According to PBEsol, the (11-20) surface of PdTeSe (P3m1) (7.8 Å film) has a surface formation energy of 0.84 J/m2.
At the SCAN level, yttrium(III) oxide(0 0 1) (P-42₁c, #114) (slab thickness = 11.7 Å) (remark: doubtful: it includes the strain energy of another functional's geometry) shows a surface formation energy of 1.40 J/m2. As measured, Y2O3 (cubic, Ia-3) has a mean surface energy of 1.66 J/m² (surface enthalpy).
According to MACE-MPA-0 (machine-learned potential), Ni₂GeSi(0 1 0) (Pmc2₁, #26) (slab thickness = 11.5 Å) has a surface formation energy of 1.86 J/m2.
At the SevenNet-0 (machine-learned potential) level, Al₃GaPAs₃(0 1 0) (Cm, #8) (slab thickness = 10.0 Å) shows a surface formation energy of 0.64 J/m2.
According to MACE-MPA-0 (machine-learned potential), NbTi₂N₃(0 0 1) (Immm, #71) (slab thickness = 13.7 Å) has a surface formation energy of 2.30 J/m2.
At the PBE+D3 level, GaInAsSb(11-20) (P3m1, #156) (slab thickness = 6.4 Å) (remark: doubtful: it includes the strain energy of another functional's geometry) shows a surface formation energy of 0.45 J/m2.
At the r²SCAN level, dihafnium silicide(1 0 1) (I4/mcm, #140) (slab thickness = 10.0 Å) (remark: doubtful: it includes the strain energy of another functional's geometry) shows a surface formation energy of 2.32 J/m2.
At the PET-MAD-S 1.6 (machine-learned potential) level, Zn₂SeTe(11-20) (P3m1, #156) (slab thickness = 8.3 Å) shows a surface formation energy of 0.30 J/m2.
According to PBEsol, AlIn₂N₃(1 0 0) (Cmc2₁, #36) (slab thickness = 15.3 Å) has a surface formation energy of 1.62 J/m2.
At the PBE level, GaCuSSe(11-20) (P3m1, #156) (slab thickness = 7.7 Å) (remark: doubtful: it includes the strain energy of another functional's geometry) shows a surface formation energy of 0.08 J/m2.
At the MACE-MPA-0 (machine-learned potential) level, Ge₅Si₃C₂(11-20) (R3m, #160) (slab thickness = 3.6 Å) shows a surface formation energy of 0.48 J/m2.
According to rev-vdW-DF2, yttrium(III) phosphide(0 0 1) (Fm-3m, #225) (slab thickness = 8.4 Å) (remark: doubtful: it includes the strain energy of another functional's geometry) has a surface formation energy of 0.96 J/m2.
According to LDA, Al₄P₃As(11-20) (R3m, #160) (slab thickness = 5.9 Å) (remark: doubtful: it includes the strain energy of another functional's geometry) has a surface formation energy of 1.11 J/m2.
At the MACE-MPA-0 (machine-learned potential) level, the (11-20) surface of Cu2InAlO4 (P-3m1) (4.6 Å film) shows a surface formation energy of 0.89 J/m2.
At the MACE-MPA-0+D3(BJ) (machine-learned potential) level, Al₂InP₂As(1 0 0) (Imm2, #44) (slab thickness = 8.0 Å) shows a surface formation energy of 0.88 J/m2.
According to PET-OMat-S (machine-learned potential), ZnBeSTe(0 1 0) (Cm, #8) (slab thickness = 3.9 Å) has a surface formation energy of 0.16 J/m2.
At the PBE level, Cu3Au-type Zn₃Ti(1 1 1) (slab thickness = 6.7 Å) (remark: doubtful: it includes the strain energy of another functional's geometry) shows a surface formation energy of 1.42 J/m2.
According to WC, the (010) surface of CSi7 (Cm) (5.4 Å film) (remark: doubtful: it includes the strain energy of another functional's geometry) has a surface formation energy of 1.25 J/m2.
At the WC level, Li₂LuMg(1 1 0) (Fm-3m, #225) (slab thickness = 10.0 Å) (remark: doubtful: it includes the strain energy of another functional's geometry) shows a surface formation energy of 0.84 J/m2.
According to MACE-MPA-0 (machine-learned potential), InMnNi₂(1 1 0) (Fm-3m, #225) (slab thickness = 6.3 Å) has a surface formation energy of 1.26 J/m2.
According to PET-OMat-S (machine-learned potential), copper monoxide(1 0 1) (P4₂/mmc, #131) (slab thickness = 7.7 Å) has a surface formation energy of 0.67 J/m2.
According to PET-OMat-S+D3(BJ) (machine-learned potential), the (11-20) surface of Cs2O (R-3m) (6.4 Å film) has a surface formation energy of 0.28 J/m2.
At the r2SCAN+D4 level, Ag₃Sb(1 0 0) (Pmmn, #59) (slab thickness = 4.9 Å) (remark: doubtful: it includes the strain energy of another functional's geometry) shows a surface formation energy of 0.77 J/m2.
At the PBE level, GaIn₂Sb₃(1 0 0) (I-4m2, #119) (slab thickness = 4.6 Å) shows a surface formation energy of 0.31 J/m2.
At the PBEsol level, the (001) surface of Au2AgSn (Cmcm) (9.9 Å film) shows a surface formation energy of 0.66 J/m2.
At the SevenNet-l3i5 (machine-learned potential) level, NiAs-type BiRh(10-10) (slab thickness = 14.5 Å) shows a surface formation energy of 0.69 J/m2.
At the PBEsol level, the (001) surface of MoSi2-type AlAu2 (I4/mmm) (17.5 Å film) shows a surface formation energy of 1.45 J/m2.
At the PBE level, indium(II) sulfide(0 1 0) (Pnnm, #58) (slab thickness = 21.4 Å) shows a surface formation energy of 0.76 J/m2.
According to EAM (force field), Co₂Fe₃(0 1 0) (Fmmm, #69) (slab thickness = 4.0 Å) has a surface formation energy of 1.73 J/m2.
At the PET-MAD-S 1.6+D3(BJ) (machine-learned potential) level, Cd₂PCl(11-20) (P3m1, #156) (slab thickness = 6.4 Å) shows a surface formation energy of 0.42 J/m2.
At the PBE level, the (110) surface of fcc Ca (Fm-3m) (11.7 Å film) shows a surface formation energy of 0.54 J/m2.
According to rigid-ion Morse (force field), SnSiO₄(0 1 0) (Cmmm, #65) (slab thickness = 9.8 Å) has a surface formation energy of 2.02 J/m2.